First-principles data

Q: What does HSE give for Al_Si at the N_2O≡Si• dangling-bond site near the Si4O5N2/Si(001) interface (d_int = 4.1 Å (in a-Si4O5N2, from interface #1)) (remark: one site in one model; a hybrid's energy for a metal is a doubtful reference; not checked against measurements)?
A: The passivation reaction energy (negative if exothermic) exchanging atoms with fcc Al and Si (Fermi level at mid-gap of Si) is -1.47 eV.